{"formula": "HoRu2Si2", "sg": "I4/mmm", "xc": "r2SCAN meta-GGA", "plasma energy ħω_p [eV]": 4.79, "vF,rms [×10⁵ m/s]": 5.95, "ρ·λ [×10⁻¹⁶ Ω m²]": 13.2, "plasma frequency along the direction where it is lowest [eV]": 4.31, "maximum Drude plasma frequency [eV]": 5.63, "resistivity–mean free path product along the best axis [×10⁻¹⁶ Ω m²]": 9.77}